Computed values

* YInTe₃ (Cmc2₁): r²SCAN+rVV10 volume per atom 36.0 Å³/atom
* SrCa2Zn (P4mm): r2SCAN meta-GGA volume per atom 36.0 Å³/atom
* Ba₄Hf₃TiO₁₂ (Im3̄m): r²SCAN+rVV10 volume per atom 14.0 Å³/atom
* Y12Ni6In (Im-3): r²SCAN+rVV10 volume per atom 23.9 Å³/atom
* Zn₁₆SnSi₇O₄₀ (Cm): r2SCAN meta-GGA volume per atom 13.8 Å³/atom
* Ba₂Mg₅Pb₃ (P4̄m2): r2SCAN meta-GGA volume per atom 30.4 Å³/atom
* Ca₅Sb₂Te₂ (Cmce): r2SCAN meta-GGA volume per atom 31.6 Å³/atom
* arsenopyrite-type OsAsS: r2SCAN meta-GGA volume per atom 16.4 Å³/atom
* Ga₃AlN₄ (Cm): r2SCAN meta-GGA volume per atom 11.2 Å³/atom
* Ti₂Pd₉Sb (P4/mmm): r2SCAN meta-GGA volume per atom 15.3 Å³/atom
* AgCu₇In₈S₁₆ (I4̄): r²SCANh volume per atom 21.6 Å³/atom
* La₇Ta₃W₄O₃₀ (P1̄): HSE06 hybrid DFT volume per atom 13.2 Å³/atom